[DFT-HSE06] tetragonal (P42/nmc) ZrO₂ supercell with 6.25 Y atoms per 100 cation sites and 1.56 compensating vacancies per 100 O sites, with the dopants filling consecutive cation planes stacked along [001] of the polar phase, stress-free, Zr30Y2O63 cell (remark: the same calculation in r2SCAN+rVV10 missed its lab check): mean static permittivity (at fixed strain) = 43.0, lowest principal static permittivity (at fixed strain) = 20.7, middle principal static permittivity (at fixed strain) = 52.7, highest principal static permittivity (at fixed strain) = 55.7
[DFT-r2SCAN] tetragonal (P42/nmc) HfO₂:Sc,F with Sc at a cation-site fraction of 3.12% and F at an anion-site fraction of 1.56%, stress-free, one quasi-random Hf31ScO63F cell (remark: the same calculation in r2SCAN+rVV10 missed its lab check; the tetragonal cell is distorted, and is tetragonal only on average; linear only in small fields; functionals disagree widely): mean static permittivity (at fixed strain) = 29.2, lowest principal static permittivity (at fixed strain) = 18.6, middle principal static permittivity (at fixed strain) = 33.1, highest principal static permittivity (at fixed strain) = 35.8
[DFT-PBEsol] rutile TiO2 with 2 Sn for Ti in 8 formula units, one quasi-random cell, stress-free, space group P1, the ideal rutile cell's axes a ≤ b, single domain at 0 K and fixed strain (remark: the same calculation in r2SCAN+rVV10 missed its lab check; functionals disagree on how polar it is; the cell is polar, so this may be a frozen ferroelectric's response; undoped rutile TiO2 comes out much too soft): mean static permittivity = 111, static permittivity along a = 124, static permittivity along b = 141, static permittivity along c = 67.2
[r²SCAN+rVV10] Sr-doped m-HfO₂ (P21/c), 3.12 cat% Sr, with 1.56% compensating O vacancies, clamped to the polar phase's (001) plane at -2% biaxial strain, in its own lowest orientation, one quasi-random Hf31SrO63 cell (remark: not checked against measurements): mean static permittivity (at fixed strain) = 16.7, static permittivity normal to the film (at fixed strain, with its long axis along the film's normal and its twofold axis in the film's plane) = 14.6, mean optical permittivity = 4.57, lowest principal static permittivity (at fixed strain) = 14.2, middle principal static permittivity (at fixed strain) = 17.6, highest principal static permittivity (at fixed strain) = 18.2
[DFT-r2SCAN] lanthanum and tantalum co-doped tetragonal-phase Hf₀.₅Zr₀.₅O₂ (P42/nmc), at 6.25% and 6.25% of cation sites, respectively, clamped to the polar phase's (001) plane at -2% biaxial strain, in its own lowest orientation, one quasi-random Hf14Zr14La2Ta2O64 cell (remark: the same calculation in r2SCAN+rVV10 missed its lab check; the tetragonal cell is distorted, and is tetragonal only on average; functionals disagree widely): mean static permittivity (at fixed strain) = 28.7, static permittivity normal to the film (at fixed strain, with its fourfold axis along the film's normal) = 19.1, lowest principal static permittivity (at fixed strain) = 19.0, middle principal static permittivity (at fixed strain) = 32.4, highest principal static permittivity (at fixed strain) = 34.6
[DFT-HSE06] tetragonal (P42/nmc) Hf0.75Zr0.25O2 with Sr on 6.25% of the cation sites and compensating vacancies on 3.12% of the O sites, stress-free, one quasi-random Hf23Zr7Sr2O62 cell (remark: the same calculation in r2SCAN+rVV10 missed its lab check; the tetragonal cell is distorted, and is tetragonal only on average; linear only in small fields): mean static permittivity (at fixed strain) = 28.7, lowest principal static permittivity (at fixed strain) = 26.7, middle principal static permittivity (at fixed strain) = 28.3, highest principal static permittivity (at fixed strain) = 31.2
[r²SCAN+rVV10] C-doped m-HfO₂ (P21/c), 3.12 cat% C, stress-free, one quasi-random Hf31CO64 cell: mean static permittivity (at fixed strain) = 16.6, lowest principal static permittivity (at fixed strain) = 14.2, middle principal static permittivity (at fixed strain) = 17.3, highest principal static permittivity (at fixed strain) = 18.3
[DFT-r2SCAN] Hf₀.₅Zr₀.₅O₂ in the tetragonal P42/nmc structure with Al replacing 6.25% of the cations, charge-balanced by vacancies on 1.56% of the O sites, stress-free, one quasi-random Hf15Zr15Al2O63 cell (remark: the same calculation in r2SCAN+rVV10 missed its lab check; the tetragonal cell is distorted, and is tetragonal only on average; the cell is held, and may deform if free; linear only in small fields; functionals disagree widely; the atoms moved further after the cell was relaxed, which leaves some stress): mean static permittivity (at fixed strain) = 44.7, lowest principal static permittivity (at fixed strain) = 18.7, middle principal static permittivity (at fixed strain) = 32.5, highest principal static permittivity (at fixed strain) = 82.8
[DFT (LDA)] Sr-doped, O-deficient anatase TiO₂ (1 Sr_Ti + 1 V_O in 12 f.u.), lowest arrangement found, stress-free, space group P1, the ideal anatase cell's axes a ≤ b, single domain at 0 K and fixed strain (remark: the same calculation in r2SCAN+rVV10 missed its lab check; the anatase cell is partly reconstructed): mean static permittivity = 33.1, static permittivity along a = 35.5, static permittivity along b = 38.3, static permittivity along c = 25.5
[r²SCAN+rVV10 with PBEsol's Born charges and ε∞] anatase TiO2 with 2 In for Ti and 1 Mo for Ti in 8 formula units, lowest arrangement found, stress-free, space group P1, the ideal anatase cell's axes a ≤ b, single domain at 0 K and fixed strain (remark: this method missed its lab check; the cell is polar, so this may be a frozen ferroelectric's response): mean static permittivity = 40.5, static permittivity along a = 33.9, static permittivity along b = 67.6, static permittivity along c = 19.8
[r²SCAN+rVV10] Hf₀.₅Zr₀.₅O₂ in the tetragonal P42/nmc structure with La replacing 6.25% of the cations, charge-balanced by vacancies on 1.56% of the O sites, clamped to the polar phase's (111) plane at -1% biaxial strain, in its own lowest orientation, one quasi-random Hf15Zr15La2O63 cell (remark: this method missed its lab check; the tetragonal cell is distorted, and is tetragonal only on average): mean static permittivity (at fixed strain) = 52.2, static permittivity normal to the film (at fixed strain, with its fourfold axis at about 55° to the film's normal) = 43.6, lowest principal static permittivity (at fixed strain) = 21.6, middle principal static permittivity (at fixed strain) = 43.1, highest principal static permittivity (at fixed strain) = 92.0
[r²SCAN+rVV10] tetragonal Hf₀.₅Zr₀.₅O₂:Ce (P42/nmc, Ce at 6.25% of cations), clamped to the polar phase's (111) plane at +1% biaxial strain, in its own lowest orientation, one quasi-random Hf15Zr15Ce2O64 cell (remark: this method missed its lab check; functionals disagree widely): mean static permittivity (at fixed strain) = 79.7, static permittivity normal to the film (at fixed strain, with its fourfold axis at about 55° to the film's normal) = 43.8, lowest principal static permittivity (at fixed strain) = 18.8, middle principal static permittivity (at fixed strain) = 61.4, highest principal static permittivity (at fixed strain) = 158.7
[DFT (LDA)] Sr₃Ti₂O₇ in the Ruddlesden-Popper structure, (001) film clamped to the lattice of SrMoO3, space group Cmc21, the ideal Ruddlesden-Popper cell's axes a ≤ b, single domain at 0 K and fixed strain (remark: the same calculation in r2SCAN+rVV10 missed its lab check; functionals give different space groups; the cell is polar, so this may be a frozen ferroelectric's response): mean static permittivity = 141, static permittivity normal to the film = 23.3, static permittivity along a = 200, static permittivity along b = 200, static permittivity along c = 23.3
[DFT-r2SCAN] Pca21-phase HfO₂ with tin on 3.12% of its cation sites and charge-uncompensated vacancies on 1.56% of its O sites, stress-free, one quasi-random Hf31SnO63 cell (remark: not checked against measurements): mean static permittivity (at fixed strain) = 22.2, mean optical permittivity = 4.80, static permittivity along the long axis a (at fixed strain) = 19.7, static permittivity along b (at fixed strain) = 23.8, static permittivity along the polar axis c (at fixed strain) = 23.0
[r²SCAN+rVV10] ZrO₂ in the tetragonal P42/nmc structure with Bi replacing 6.25% of the cations, charge-balanced by vacancies on 1.56% of the O sites, stress-free, one quasi-random Zr30Bi2O63 cell (remark: this method missed its lab check): mean static permittivity (at fixed strain) = 46.8, lowest principal static permittivity (at fixed strain) = 20.9, middle principal static permittivity (at fixed strain) = 54.3, highest principal static permittivity (at fixed strain) = 65.3
[DFT (LDA)] Y,Ta-codoped polar orthorhombic HfO₂ (Pca2₁) with 6.25% Y and 6.25% Ta on the cation sites, (001) film at -2% biaxial strain, one quasi-random Hf28Y2Ta2O64 cell (remark: not checked against measurements): mean static permittivity (at fixed strain) = 20.4, static permittivity normal to the film (at fixed strain) = 20.8, mean optical permittivity = 5.20, static permittivity along the long axis a (at fixed strain) = 18.2, static permittivity along b (at fixed strain) = 22.1, static permittivity along the polar axis c (at fixed strain) = 20.8
[DFT-r2SCAN] Sr-doped m-HfO₂ (P21/c), 6.25 cat% Sr, with 3.12% compensating O vacancies, clamped to the polar phase's (001) plane at +2% biaxial strain, in its own lowest orientation, one quasi-random Hf30Sr2O62 cell (remark: not checked against measurements): mean static permittivity (at fixed strain) = 18.1, static permittivity normal to the film (at fixed strain, with its long axis in the film's plane and its twofold axis in the film's plane) = 19.7, mean optical permittivity = 4.42, lowest principal static permittivity (at fixed strain) = 15.7, middle principal static permittivity (at fixed strain) = 18.6, highest principal static permittivity (at fixed strain) = 19.9
[DFT-HSE06] Hf₀.₅Zr₀.₅O₂ in the tetragonal P42/nmc structure with Zn replacing 3.12% of the cations, charge-balanced by vacancies on 1.56% of the O sites, stress-free, one quasi-random Zr16Hf15ZnO63 cell (remark: the same calculation in r2SCAN+rVV10 missed its lab check; the tetragonal cell is distorted, and is tetragonal only on average; functionals disagree widely): mean static permittivity (at fixed strain) = 34.5, lowest principal static permittivity (at fixed strain) = 20.3, middle principal static permittivity (at fixed strain) = 38.8, highest principal static permittivity (at fixed strain) = 44.3
[r²SCAN+rVV10] Y,Nb-codoped polar orthorhombic ZrO₂ (Pca2₁) with 6.25% Y and 6.25% Nb on the cation sites, (001) film at +2% biaxial strain, one quasi-random Zr28Y2Nb2O64 cell (remark: not checked against measurements): mean static permittivity (at fixed strain) = 28.8, static permittivity normal to the film (at fixed strain) = 30.7, mean optical permittivity = 5.07, static permittivity along the long axis a (at fixed strain) = 22.7, static permittivity along b (at fixed strain) = 33.1, static permittivity along the polar axis c (at fixed strain) = 30.7
[DFT (LDA)] polar Pca2₁ phase of ZrO₂ with 6.25 cat.% Gd and compensating vacancies on 1.56% of O sites, (001) film at 0% biaxial strain, one quasi-random Zr30Gd2O63 cell (remark: not checked against measurements): mean static permittivity (at fixed strain) = 27.5, static permittivity normal to the film (at fixed strain) = 34.1, mean optical permittivity = 5.41, static permittivity along the long axis a (at fixed strain) = 21.2, static permittivity along b (at fixed strain) = 27.2, static permittivity along the polar axis c (at fixed strain) = 34.1
[DFT-r2SCAN] HfO₂:(Al,F) in the polar Pca2₁ phase, 3.12% cation-site Al and 1.56% anion-site F, stress-free, one quasi-random Hf31AlO63F cell: mean static permittivity (at fixed strain) = 21.6, static permittivity along the long axis a (at fixed strain) = 18.8, static permittivity along b (at fixed strain) = 23.5, static permittivity along the polar axis c (at fixed strain) = 22.5
[DFT-r2SCAN] polar Pca2₁ phase of Hf₀.₅Zr₀.₅O₂ with 6.25 cat.% Sc and compensating vacancies on 1.56% of O sites, (111) film at +1% biaxial strain, one quasi-random Hf15Zr15Sc2O63 cell (remark: not checked against measurements): mean static permittivity (at fixed strain) = 24.7, static permittivity normal to the film (at fixed strain) = 23.5, mean optical permittivity = 4.82, static permittivity along the long axis a (at fixed strain) = 20.9, static permittivity along b (at fixed strain) = 26.2, static permittivity along the polar axis c (at fixed strain) = 26.9
[DFT-PBEsol] polar Pca2₁ phase of Hf₀.₅Zr₀.₅O₂ with 12.5 cat.% Y and compensating vacancies on 3.12% of O sites, (001) film at +2% biaxial strain, one quasi-random Hf14Zr14Y4O62 cell (remark: not checked against measurements): mean static permittivity (at fixed strain) = 27.1, static permittivity normal to the film (at fixed strain) = 29.4, mean optical permittivity = 5.12, static permittivity along the long axis a (at fixed strain) = 22.6, static permittivity along b (at fixed strain) = 29.3, static permittivity along the polar axis c (at fixed strain) = 29.4
[DFT-PBEsol] polar o-phase of ZrO₂ (Pca2₁), (111) film at -1% biaxial strain (remark: not checked against measurements): mean static permittivity (at fixed strain) = 25.5, static permittivity normal to the film (at fixed strain) = 26.3, mean optical permittivity = 5.53, static permittivity along the long axis a (at fixed strain) = 22.0, static permittivity along b (at fixed strain) = 27.8, static permittivity along the polar axis c (at fixed strain) = 26.7